First-principles data

| compound | symmetry | system | method | remark | result |
|---|---|---|---|---|---|
| α-cristobalite SiO2(101) surface with 4.9 single silanol groups per nm² | - | band of the antisymmetric Mo-Cl stretch of Cl bonded to Mo (the lower in wavenumber of 2 such; one mode per cell) at the reacting site after the step O-MoCl4* + SiH4 → O-MoHCl3* + SiH3Cl (earlier: MoCl5 binds at O-H and loses Cl as HCl), 1.6 nm² surface cell | rev-vdW-DF2 | such values missed their lab check in r2SCAN+rVV10; the product may have lower forms; less sure, as it couples to atoms that were held | band position (harmonic approximation) 325 cm^-1 |
| o-HfO2 | Pca2_1, #29 | Ti–H defect pair (Ti_Hf–H_i), charge +2, C1 symmetry, local vibrational mode: the 2nd highest of 3, a bend or wag of H across its bond to O | HSE06 at r2SCAN's lattice | - | harmonic wavenumber ν̃ 992 cm^-1 |